Formula  Symmetry  Functional  K0 [GPa]
Re3MoO12  P4/mmm  PET-OMAD-S (machine-learned potential)  239
ZrSi (zirconium monosilicide)  Fm-3m, no. 225  GGA-PBEsol  123
ZnHgSSe  Pmm2, no. 25  Stillinger-Weber (force field)  70
MoNbTaP3  Amm2, no. 38  PET-MAD-S 1.6 (machine-learned potential)  176